Computed values

r2SCAN+rVV10 run on ZnIn4P4S (R3m) finished: volume = 24.4 Å3/atom
r²SCAN run on Hf2TlC (P63/mmc) finished: volume = 17.8 Å3/atom